## clean Pt(111) single-crystal surface, ordered monolayer of the thiol C6H5F9S (R-SH → RS* + ½ H2, R = 1H,1H,2H,2H-perfluorohexyl), surface density 3.75 molecules per nm², 1 in each cell
rev-vdW-DF2 results
remark: this kind of calculation missed its lab check; such tilts were far too large
chain tilt with respect to the substrate normal: 37 degrees

## reaction Ru(hfac)2(CO)2(g) + 17 H2(g) → Ru(s) + 6 CO(g) + 6 CH4(g) + 12 HF(g), hfac: hexafluoroacetylacetonate
ωB97M(2) with measured sublimation enthalpies results
remark: the same calculation in ωB97M-V missed its lab check
ΔHr at 298 K: -8.40 eV

## 4H-carborundum, Sc_Si–F_C pair, 4H polytype, charge +1, spin 1/2, on the hexagonal site of C and the quasi-cubic site of Si, about Cs symmetry, nucleus: C with 4 Si at 1.85 to 1.91 Å and 1 Sc at 2.94 Å, 1.85 Å from the atom with the most spin
HSE06 results
¹³C hyperfine tensor eigenvalue with the smallest absolute value: 21.0 MHz
intermediate-magnitude principal value of the ¹³C hyperfine tensor: 21.5 MHz
largest-magnitude principal value of the ¹³C hyperfine tensor: 43.0 MHz
part of the ¹³C hyperfine constant a_iso due to core-electron spin polarization: -6.56 MHz

## (2×1)-reconstructed Si(100) surface with one Si–OH and one Si–H per dimer, all Si–OH on the same side of the row, N atom (in C16H41HfN4; bonded to 2 C and Hf; one of 3 alike) of reacted Hf(NEt2)4 (turned into C16H41HfN4 (with H from the slab, on O)), 0.42 nm⁻² coverage
r2SCAN+rVV10 results
remark: the surface is metastable, as it has a lower form; other products may be lower
smallest bond length d(N–C): 1.46 Å
longest N–C bond: 1.47 Å
bond length d(N-Hf): 2.03 Å
perpendicular height above the outermost heavy atom of the adsorbate-free substrate: 2.8 Å

## the gas-phase oxidative addition Rh(Me-amd)(CO)2 + Si2H6 → Rh(Me-amd)(SiH3)2(CO)2, Me-amd: N,N'-dimethylacetamidinate
ωB97M-V//ωB97X-D3(BJ) results
remark: this method missed its lab check on activation energies
ΔH‡ (298 K, singlet path, vs. separated reactants): 40.4 kJ mol⁻¹

## atomic O coadsorbed with 3.0 preadsorbed PF3 per nm² on Rh(111), periodic surface cell of 1.01 square nanometres
RPBE//rev-vdW-DF2 results
remark: the same calculation in rev-vdW-DF2 missed its lab check on clean surfaces
formation energy referenced to gas-phase H2O and H2: 0.70 eV
coverage-induced change in adsorption energy from the clean surface (positive if weaker): 0.09 eV

## amorphous InGaZnO4 with 6.9 OH per nm², loss peak (mostly the Si-H stretch of SiH3 bonded to O; the higher in wavenumber of 2 such) in the infrared difference spectrum (after less before, reacting groups only, field normal to the surface, 20 cm-1 line width) of the step O-SiH3* + H2O → O-SiH2(OH)* + H2 (earlier: SiH3(NiPr2) binds at O-H and loses NiPr2 as HNiPr2), 1.2 nm² cell
r2SCAN+rVV10 results
remark: such values missed their lab check in r2SCAN+rVV10; one small patch, and a learned potential made the glass; the product may have lower forms
band position (harmonic approximation): 2231 cm⁻¹

## extra H atom at an interstitial site near the amorphous ZrO2/amorphous Al2O3 interface, on the a-ZrO2 side, 4.2 Å from interface 2, bonds: 1 O at charge +1, 2 Zr at charge -2
TASK results
remark: one site in one model; the same calculation in HSE06 missed its lab check
(+1/-1) charge transition level above the VBM of amorphous ZrO2: 3.11 eV

## a-SiO2/a-InGaZnO4 stack (model 2), In atom (bonded to 5 O at 2.05 to 2.16 Å; 3.0 Å from the defect's centre; 1.3 Å into the amorphous InGaZnO4 from the interface) at an O vacancy with added H (charge +1; 0.1 Å into the amorphous SiO2 from the interface) in a stack
HSE06 ΔSCF results
remark: atoms' shifts narrowly missed their lab check; one small model of the interface; includes a wider rearrangement of the stack
In 3d binding energy shift relative to the average inside the defect-free amorphous InGaZnO4: 0.59 eV

## InF3(01-12), ligand transfer F* + SiCl3(CH3) → Cl* + SiFCl2(CH3), which hands Cl to a top In atom (originally bonded to 6 F), 1.17 nm² cell
rev-vdW-DF2//r2SCAN+rVV10 results
remark: not checked against measurements
reactant adsorption energy before reaction (negative means binding): -0.41 eV
overall reaction energy, separated reactants to separated products: -0.81 eV
reaction energy before product desorption, relative to the separated reactants: -1.00 eV
energy to desorb the gaseous product: 0.19 eV

## reaction Ti(CH3CH(CH3)O)4* → Ti(CH3CH(CH2)O)(CH3CH(CH3)O)3* + H* on Si/Ti-terminated Ti5Si3(0001)
RPBE//rev-vdW-DF2 results
remark: the program warned about an electronic state
Ea from the adsorbed reactant: 1.31 eV
TS energy vs. gas-phase reactant: 0.36 eV

## the gas-phase protolysis GeH4 + CH3CH2OH → GeH3OCH2CH3 + H2
ωB97X-D3(BJ) results
length of the reacting Ge–H bond in the first reactant: 1.53 Å
first-reactant Mayer bond order for the Ge–H bond that undergoes reaction: 0.96
Hirshfeld atomic charge on germanium in reactant 1: 0.24 e
R_H–O (reacting bond in reactant 2): 0.96 Å
Mayer bond order in reactant 2 of the H–O bond involved in the reaction: 0.98

## wet-etch step in which aqueous F⁻ breaks the Ge-Si bond of the SiGe cluster model GeH2(SiH3)-SiH3, 2 extra explicit H2O, [etchant] = 1 M, direct route, no adduct
DLPNO-CCSD(T)/CBS//B3LYP-D4 plus ωB97M-V/SMD solvation results
remark: this method missed its lab check
free energy of the pre-reaction complex with respect to the isolated reactants at 25 °C: 36.3 kJ mol⁻¹
Gibbs energy of the first transition state relative to the separated reactants (Ge-F forms, Ge-O forms and Ge-Si breaks, 25 °C): 166.4 kJ/mol
Gibbs free energy change from the separated reactants to the bond-cleaved intermediate bearing a new group on the central atom at 25 °C: 163.5 kJ mol⁻¹
ΔG of TS2 vs. separated reactants (H transfer, 25 °C): 172.4 kJ mol⁻¹
Gibbs free energy change from the separated reactants to the product complex at 25 °C: 55.2 kJ mol⁻¹

## complex of Ti(CH3CH(CH3)O)3Cl with CH3CH(CH3)OH formed in the gas-phase protolysis of Ti(CH3CH(CH3)O)4 by HCl, singlet state
PBE0-D3(BJ)//ωB97X-D3(BJ) results
remark: not checked against measurements
relative enthalpy at 298 K (vs. separated reactants): -74.4 kJ mol⁻¹

## SiH3Cl* → SiH2Cl* + H* on Ni/Si-terminated NiSi(111) with 2.6 preadsorbed PF3 per nm², periodic surface cell of 1.16 square nanometres
harmonic transition-state theory on rev-vdW-DF2 results
remark: this method missed its lab check on clean surfaces' barriers
log10 kb (s⁻¹ per site, unit coverages) at 300 °C: -2.9
log10 γ (reaction probability per gas-phase collision with the surface, no blocking by the layer, 300 °C): -4.7

## C_O + H near the interface of amorphous HfO2 on amorphous InGa3Zn2O8, 0.1 angstroms inside the HfO2 (amorphous) from interface 1
HISS results
remark: one site in one model; a metastable level in HSE06; the glass itself may hold the carrier; the same calculation in HSE06 missed its lab check
(0/-1) charge transition level above the VBM of amorphous InGa3Zn2O8: 3.79 eV

## clean α-Al2O3(0001), reaction AlCl3* + NMe3(g) → AlCl3(NMe3)* at a top Al atom (originally bonded to 3 O), in-plane supercell area: 1.37 nm2
rev-vdW-DF2//r2SCAN+rVV10 results
remark: not checked against measurements; a state may be metastable
reaction energy of ligand uptake: 1.35 eV

## an extra Zr atom in amorphous Ti35Al15N50, relaxed from the largest voids, mean over sites
r2SCAN results
remark: this method missed its lab check; a learned potential made the glass; an estimate, as the glass settled further at some sites; the glass settled further at some sites; single hops understate the barrier to diffusion
E_sol at the saddle point of the easiest hop, referenced to bulk Zr: 0.81 eV

## Ru2Al3 (I4/mmm), B trapped at a vacancy of Al, the lowest of the inequivalent Al sites, B next to 4 Ru and 1 Al
PBEsol on rescaled r2SCAN geometries results
remark: not checked against measurements
binding energy Eb between the vacancy and the B interstitial (zero-point vibrations omitted, positive if binding is favourable): 2.92 eV
B–vacancy binding energy (relative to interstitial B, positive for attraction, with r2SCAN ZPE correction): 2.96 eV

## N_O near the SiO2/GaN polar-face interfaces, 1.3 Å into the amorphous SiO2 from interface 1, the Ga face, (0001), of GaN against SiO2, at a site bonded to 1 Ga + 1 Si, Fermi level at the VBM of GaN, against N2 molecules and O2 molecules
HISS results
remark: one site in one model; includes a wider rearrangement of the stack; not checked against measurements
defect formation energy E_f for q = +2: 2.78 eV

## clean wurtzite ZnO(10-10) slab, ordered monolayer of the carboxylic acid C8H8O2 (R-COOH → RCOO* + H*, R = benzyl, H* on a surface anion), surface density 2.39 molecules per nm², 2 in each cell
rev-vdW-DF2 results
remark: this kind of calculation missed its lab check
film thickness from the topmost atom of the uncoated substrate to the topmost atom of the monolayer, ignoring hydrogen: 4.5 Å

## gaseous TiCl3(dmp)⁻, doublet, anion of: trichloro(3-dimethylaminopropyl)titanium
ωB97X-D3(BJ) results
highest Hirshfeld spin population among the chlorine atoms: 0.03
Hirshfeld spin population on the 3-dimethylaminopropyl ligand: 0.01

## SiH(CH3)3 adsorbed on Ir(111) precovered with 3.1 acac per nm², 1.61 nm² cell, acac: acetylacetonate
r2SCAN+rVV10//rev-vdW-DF2 results
remark: the same calculation in rev-vdW-DF2 missed its lab check on clean surfaces; it may split as it lands; the layer has a lower arrangement that the search missed; the search may have missed a lower arrangement of the layer; the clean surface's cell may differ in width
coverage-induced change in adsorption energy from the clean surface (positive if weaker): 0.17 eV

## β-gallia (C2/m), K_Ga, charge +1, spin 3/2, on the Ga site with 4 O at a mean 1.84 Å, about C1 symmetry, nucleus: K with 6 O at 2.22 to 3.22 Å, part of the defect, 2.22 Å from the atom with the most spin
PBEsol on HSE06 geometries results
remark: a lower, rearranged state exists; the isotropic part lacks core polarization
isotropic hyperfine constant a_iso of potassium-39: 4.09 MHz
anisotropic ³⁹K hyperfine constant b (A∥ = a + 2b): 2.18 MHz

## gallium mononitride (GaN), N_i–As_N pair, spin state with total moment 0 μB for defect charge +3 and 1 μB for defect charge +2
DD-r2SCAN results
remark: it has rearranged away from the named sites; one charge is never the lowest (negative U); one vibration describes it poorly; such values missed their lab check
dimensionless Huang–Rhys coupling constant S for the defect relaxing in charge state +3 from its charge +2 geometry: 57
ħω_eff, charge state q = +3, along the +3/+2 configuration coordinate: 27 meV
ħω_eff, charge state q = +2, along the +3/+2 configuration coordinate: 16 meV

## Ge-substituted GaSb (F-43m, Sb-site dopant fraction 6.25%, dopant concentration 1.1×10²¹ cm⁻³), neutral dopant repeated periodically, cell clamped at the dopant-free r2SCAN+rVV10 lattice, SO coupling ignored
HSE06 on r2SCAN geometries results
remark: not checked against measurements
energy of the L-point electron valley measured from the conduction-band edge, without doping: 0.178 eV
doping-induced shift of the L valley relative to the conduction band edge: 0.024 eV
undoped-host conduction valley offset from the CBM at 0.81 along Γ→X: 0.527 eV
doped-minus-undoped energy of the conduction valley at fraction 0.81 along Γ–X, each referenced to its own band edge: 0.037 eV

## heavily doped GaSb (F-43m) with 3.12% substitution of Ga by Si ([Si] = 5.5×10²⁰ cm⁻³), neutral dopant superlattice, r2SCAN+rVV10 cell parameters of the undoped host
r2SCAN results
remark: not checked against measurements; rough, as the carriers share unlike valleys
theoretical bandgap variation arising from impurity-induced lattice strain alone: -0.023 eV

## perovskite SrZrO3 with 2 Y substituting for Zr and 1 O vacancy per 8 formula units, min-energy config. found, stress = 0, SG Pm
DD-PBE0 on r2SCAN+rVV10 geometries results
remark: not checked against measurements
theoretical band gap: 4.8 eV

## amorphous indium-zinc oxide (1:3 In:Zn), O atom (neighbours Zn at 2.01 Å (which has 4 O), Zn at 2.04 Å (3 O), Zn at 2.05 Å (4 O), Zn at 2.10 Å (4 O), Zn at 2.44 Å (5 O); 3.21 Å from the defect) at an O vacancy with one H 2.2 Å away (charge -1; as H on metal; the missing O was bonded to 1 In and 3 Zn; the metals nearest to the vacant site are Zn at 1.6 Å, In at 1.9 Å, Zn at 2.1 Å, Zn at 2.2 Å and Zn at 3.2 Å)
r2SCAN results
remark: not checked against measurements; a learned potential made the glass; the structure isn't a minimum in HSE06; it may ionize in a larger cell; metals trap two of the electrons, and in HSE06 such forms are almost never as stable as charge +1; without the cell's charged background, about 0.2 eV higher per unit of positive charge; with the core hole its sign may differ
O 1s binding energy shift without final-state effects, relative to the O average in the defect-free film: -0.15 eV
ΔEB(O 1s, initial state) with respect to the same site in the defect-free cell: -0.26 eV

## SiH2I2* → SiH2I* + I* on Si-terminated tetragonal MoSi2(112) with 5.6 I/nm² preadsorbed, periodic surface cell of 1.24 square nanometres
harmonic transition-state theory on r2SCAN+rVV10//rev-vdW-DF2 results
remark: the same calculation in rev-vdW-DF2 missed its lab check on clean surfaces' barriers; the surface itself rearranges; the layer rearranges into a higher form than its reference, and a lower one may exist; an adsorbed state may be short-lived; the barrier may be far too high, as the path may not begin at the reactant's lowest pose; the search may have missed a lower arrangement of the layer
log10 kb (s⁻¹ per site, unit coverages) at 300 °C: 4.3

## near-interfacial V_O defect with one S atom added, a-Al2O3 on a-In3GaZn2O8, 0.4 angstroms inside the In3GaZn2O8 (amorphous) from interface 1
HISS results
remark: one site in one model; a metastable level in HSE06; the glass itself may hold the carrier; the passivant doesn't stay bonded at the defect; includes a wider rearrangement of the stack; an unsure charge correction; its depth differs with its charge; the same calculation in HSE06 missed its lab check
(+6/+5) charge transition level above the VBM of amorphous In3GaZn2O8: 2.80 eV

## wurtzite AlN (P63mc), Mo on Al's site, charge +2, spin 1/2, about Cs symmetry, nucleus: Al with 4 N at 1.87 to 1.96 Å, 3.2 Å from the atom with the most spin, mean of 2 alike
HSE06 results
²⁷Al CQ: 7.00 MHz
nuclear quadrupole coupling asymmetry η: 0.15
N↑ − N↓ in the atom's Voronoi cell: 0.008 electrons
local s-channel spin population (PAW-sphere projection): 0.002 electrons
site-projected net spin of p character (PAW sphere): 0.004 electrons
d-projected spin magnetization within the atom's PAW sphere: 0.001 electrons